Compound & System & Theory & Remark & In 1s XPS binding energy shift (initial-state approximation) referenced to the mean of all In sites in the defect-free film [eV] \\
\hline
a-InGaZnO$_{4}$ (cooling rate 3 K/ps) & In atom (neighbours O at 2.04, 2.09, 2.11, 2.18 and 2.27 Å; nearest metal Ga at 2.84 Å), no defects, quench #1 & r2SCAN meta-GGA & not checked against measurements; a learned potential made the glass & 0.19 \\